Computed values

r2SCAN0 gives GaAl2As3 in P63mc, hexagonal a calculated min. direct gap of 2.994 eV. r2SCAN+rVV10 gives NiRu2 in P-3m1, trigonal (at the lattice parameters of NiCu2) a ρ_0λ within the basal plane of 3.547 10⁻¹⁶ Ω m² and a ρλ along the c-axis of 4.530 10⁻¹⁶ Ω m². r2SCAN+rVV10 gives FePb3SeTe3 in R3m, rhombohedral (remark: not the ground state) an average volume per atom of 30 Å³/atom. MACE-MPA-0 (machine-learned potential) predicts that Na2OsZnC6N6 in Fm-3m, cubic has a G_VRH of 9.92 GPa, an E_Hill of 28.39 GPa, a second-order elastic constant C11 of 104.5 GPa, a second-order elastic constant C12 of 51.74 GPa, a second-order elastic constant C44 of 4.42 GPa and a ν (Hill average) of 0.432.